DFT results

Compound & System & Theory & Remark & Result \\
\hline
oxygen-vacancy–sulfur complex near the amorphous SiO$_{2}$/amorphous InGaZnO$_{4}$ interface (model no. 2) & in the amorphous InGaZnO$_{4}$, 1.3 Å away from interface 2 & HISS & one site in one model; a metastable level in HSE06; the glass itself may hold the carrier; includes a wider rearrangement of the stack; an unsure charge correction; its depth differs with its charge; the same calculation in HSE06 missed its lab check & (+4/+3) charge transition level above the VBM of amorphous InGaZnO$_{4}$ 3.21 eV \\
an O vacancy with added H near the interface of amorphous Al2O3 on amorphous InGaZnO4 & 6.6 Å into the amorphous InGaZnO4 from interface 2 & HSE06 & one site in one model; one charge is only metastable; the glass itself may hold the carrier; the passivant doesn't stay bonded at the defect; includes a wider rearrangement of the stack; this method missed its lab check & (+3/+2) charge transition level above the VBM of amorphous InGaZnO$_{4}$ 3.59 eV \\